Calculated properties

Q: What does at 1550 nm, r²SCAN carried to HSE06's gap by Miller's rule give for rhombohedral NaSeCN (space group R3m) (wavelength: 1550)?
A: The highest phase-matchable effective SHG coefficient at 1550 nm is 0.54 pm/V, the d_eff²/n³ for phase-matched SHG at 1550 nm is 0.082 pm²/V², the Kurtz–Perry effective NLO coefficient dKP at a fundamental wavelength of 1550 nm is 1.81 pm/V and the d_max (all polarizations parallel, 1550 nm) is 3.83 pm/V.